Compound & Symmetry & Functional & Calculated E$_g$^dir [eV] \\
\hline
KNO2 & P21/c & HSE & 4.56 \\